DFT results

When the (111) facet of vacancy-ordered double perovskite HfCs2Br6 (Fm-3m) (6.2 Å film) is calculated with HSE06, the calculated min. direct gap is 4.685 eV. When Ni6Pt2CoCu5 (Cm) is calculated with PBEsol, the electronic DOS in a window of about ±0.4 eV centered on the Fermi energy is 1.202 states/eV per atom, the spin polarization P close to the Fermi level is -47.35 % and the largest local spin magnetic moment μ_spin is 1.731 μ_B. When the (11-20) facet of LuFrSe2 (R-3m) (4.1 Å film) is calculated with HSE12s, the calculated min. direct gap is 3.297 eV. We ran r2SCAN on a thin film exposing the (11-20) face of PdMg3 (about 12 Å thick) (remark: doubtful) and found that its electronic DOS in a window of about ±0.2 eV centered on the Fermi energy is 0.491 states/eV per atom.